{"compound": "tetragonal Ru5V4Sc", "space_group": "P4/mmm, no. 123", "system": "(101) surface plane, 11.8 Å film", "method": "GAM", "remark": "doubtful: it includes the strain energy of another functional's geometry", "surface energy [J/m2]": 3.02}
{"compound": "tetragonal CuNiSc", "space_group": "I4mm, no. 107", "system": "(110) surface plane, 9.0 Å film", "method": "PBEsol", "surface energy [J/m2]": 1.43}